{"formula": "Ag4AuSn", "sg": "C2", "xc": "DFT (PBEsol)", "density of states within about 0.2 eV of the Fermi level [states/eV per atom]": 0.258}